Calculated properties

Ga4Sr3 (Immm, #71), (013)-oriented surface, terminated by Sr over Ga; r2SCAN meta-GGA; change in distance of the outermost Sr atoms from the slab midplane on relaxation -0.18 angstrom